Calculated properties

| compound | space group | theory | mixing energy relative to Sn₃N₄ and Ge₃N₄ in the I4̄3d structure [meV atom⁻¹] |
|---|---|---|---|
| SnGe2N4 | I-42d | GGA-PBE | 11.93 |